First-principles data

Q: What does ωB97M-V//r2SCAN+rVV10 give for a neutral P atom on As's site in adsorbate-free c(4×4)β AlAs(001) (slab model with a 1.28 nm² lateral cell) (remark: r2SCAN+rVV10 missed its lab check)?
A: The layer-8-to-surface segregation energy, negative if favored is 0.46 eV, the segregation energy from the eighth atomic layer to the second atomic layer (a fourfold site next to two anions) (negative if favourable) is 0.11 eV, the segregation energy from the eighth atomic layer to the second atomic layer (a threefold site next to one anion) (negative if favourable) is 0.24 eV, the segregation energy from layer 8 to layer 4, negative if favorable is -0.10 eV and the segregation energy from the eighth atomic layer to the sixth atomic layer (negative if favourable) is 0.01 eV.